Calculated properties

We ran DFT-PBE on Ga2TeS (space group Ima2) (-1.5% biaxial strain in the (001) plane) and found that its theoretical energy band gap is 0.00 eV.